Calculated properties

crystal	system	theory	d(H–H) at the TS (bond formed) [Å]	TS bond length of the Si–H bond that is cleaved [Å]	TS bond length of the Ge–H bond that is cleaved [Å]	lower bound on the imaginary frequency of the transition state [cm-1]
H-covered Si(001)-2×1	reaction H* + H* → H2(g) (recombinative desorption) at neighbouring atoms of two dimers in one row (Si-H and Ge-H), 2.36 nm² simulation cell	r2SCAN+rVV10	0.80	2.27	2.33	286